DFT results

Crystal	Space group	lab value	Theory	Result
Sr<sub>3</sub>Pd<sub>2</sub>Zn<sub>9</sub>	Immm	-	r²SCAN	C<sub>abs</sub>/V of a small sphere in water (400–700 nm) 26 μm²/μm³; C<sub>abs</sub>/V of a small sphere in water (700–1350 nm) 4.0 μm²/μm³
AgInBi	Immm	-	r²SCAN+rVV10	Ag-site V<sub>zz</sub> -2.99 ×10²¹ V/m²; η of the EFG at Ag 0.07; In-site V<sub>zz</sub> 7.17 ×10²¹ V/m²; η of the EFG at In 0.66; In NQCC (absolute value) 134 MHz; highest In NQR frequency 21.5 MHz
HfF<sub>4</sub>	P2<sub>1</sub>/c	HfF4 (C2/c): cohesive energy 5.97 eV per atom (heats of formation)	r²SCAN	cohesive energy with SOC 5.98 eV per atom
Sc<sub>2</sub>CO	R-3m	-	r²SCAN	C<sub>abs</sub>/V of a small sphere in water (400–700 nm) 14 μm²/μm³; C<sub>abs</sub>/V of a small sphere in water (700–1350 nm) 4.0 μm²/μm³
Y<sub>3</sub>Al<sub>5</sub>	Cmcm	-	r²SCAN	unscreened free-carrier plasma energy ħω_p 3.31 eV; smallest principal Drude plasma energy ħω_p 2.71 eV; lowest-energy plasmon 13.97 eV; plasmonic quality factor −ε<sub>1</sub>/ε<sub>2</sub> at 633 nm 0.10; α<sub>s</sub> (opaque sample) 42 %; visible transmittance T<sub>vis</sub> at a film thickness of 10 nm 30 %
Fr<sub>3</sub>KCl<sub>4</sub>	Cmmm	-	r²SCAN+rVV10	m<sub>e</sub>* 0.39 mₑ
C<sub>28</sub>H<sub>28</sub>CoN<sub>2</sub>O<sub>6</sub>	P-1	-	r²SCAN+rVV10	magnetic moment at the Co site 2.56 μ_B
Ga<sub>2</sub>TiF<sub>6</sub>	P-3m1	-	r²SCAN+U+rVV10	incompressibility K 20.3 GPa
Ga<sub>3</sub>Al<sub>8</sub>	C2/m	-	r²SCAN	orbital-resolved DOS at E<sub>F</sub> for Ga 4s (eV⁻¹ per Ga atom) 0.11; orbital-resolved DOS at E<sub>F</sub> for Ga 4p (eV⁻¹ per Ga atom) 0.23; orbital-resolved DOS at E<sub>F</sub> for Al 3p (eV⁻¹ per Al atom) 0.22
Ba<sub>5</sub>Mo<sub>2</sub>N<sub>7</sub>	P-1	-	r²SCAN	computed logarithmic volume derivative of the minimum direct bandgap 0.16 eV; incompressibility K 60.4 GPa
Sr<sub>2</sub>Ir<sub>2</sub>Ge	C2/c	-	r²SCAN	Im ε<sub>inter</sub> at ħω = 0.5 eV 25; Im ε<sub>inter</sub> at ħω = 0.75 eV 22; Im ε<sub>inter</sub> at ħω = 1 eV 22; Im ε<sub>inter</sub> at ħω = 1.25 eV 18; Im ε<sub>inter</sub> at ħω = 1.5 eV 17; Im ε<sub>inter</sub> at ħω = 2 eV 15
Sr<sub>3</sub>Zn<sub>4</sub>Ge<sub>4</sub>	Immm	-	r²SCAN	volume 22.4 Å^3/atom
Ti<sub>2</sub>CrCo	P4/mmm	-	r²SCAN	formation enthalpy -0.13 eV per atom
La2Pd6Si3	P-62m	-	r²SCAN	N(E<sub>F</sub>) 0.58 per eV per atom
TaV<sub>3</sub>Ru<sub>4</sub>	R-3m	-	r²SCAN	mean Bader effective charge Q<sub>B</sub> of Ta 1.29 e; mean Bader effective charge Q<sub>B</sub> of V 1.09 e; mean Bader effective charge Q<sub>B</sub> of Ru -1.14 e
Ca<sub>3</sub>Mg<sub>3</sub>Ga<sub>8</sub>	Immm	-	r²SCAN	avg. Bader vol. (Ca) 14.6 Å^3; avg. Bader vol. (Mg) 9.8 Å^3; avg. Bader vol. (Ga) 26.4 Å^3
MnRhAsO	P4/nmm	-	r²SCAN+rVV10	total magnetic moment per atom 0.00 μB/atom
Ca<sub>2</sub>MgBi<sub>2</sub>	Ibam	-	r²SCAN+rVV10	number of electrons in occupied 6s states per Bi atom 1.8; occupied Bi 6s band center relative to the valence band maximum -10.36 eV; number of electrons in occupied 6p states per Bi atom 4.9; occupied Bi 6p band center relative to the valence band maximum -1.72 eV
(NH<sub>4</sub>)<sub>2</sub>Mn(H<sub>2</sub>P<sub>2</sub>O<sub>7</sub>)<sub>2</sub>·2H<sub>2</sub>O	P-1	-	r²SCAN+U+rVV10 shifted to the HSE06 gap	static index of refraction (electronic only) 1.54; optical permittivity ε<sub>opt</sub> 2.36; refractive index at 589 nm 1.55; long-wavelength birefringence 0.046; 589 nm birefringence 0.047; Abbe number 81
Er2CuGe4O12	P-1	-	r²SCAN	m<sub>e</sub>* 8.60 mₑ
Sc<sub>4</sub>SiN<sub>3</sub>	P6<sub>3</sub>/mmc	-	r²SCAN	elastic constant C<sub>11</sub> 330 GPa; elastic constant C<sub>12</sub> 82.3 GPa; elastic constant C<sub>13</sub> 80.4 GPa; elastic constant C<sub>33</sub> 337 GPa; elastic constant C<sub>44</sub> 125 GPa
Sr<sub>8</sub>SbAs<sub>5</sub>	I-4	-	r²SCAN+rVV10	elastic constant C<sub>16</sub> -4.8 GPa
YMnB<sub>4</sub>	Pbam	-	r²SCAN	avg. Bader vol. (Y) 12.4 Å^3; avg. Bader vol. (Mn) 9.7 Å^3; avg. Bader vol. (B) 9.1 Å^3
Pd<sub>2</sub>TaIn	P4/mmm	-	r²SCAN	unscreened free-carrier plasma energy ħω_p 6.15 eV; smallest principal Drude plasma energy ħω_p 5.85 eV; lowest-energy plasmon 11.74 eV; plasmonic quality factor −ε<sub>1</sub>/ε<sub>2</sub> at 633 nm 0.26; α<sub>s</sub> (opaque sample) 37 %; visible transmittance T<sub>vis</sub> at a film thickness of 10 nm 34 %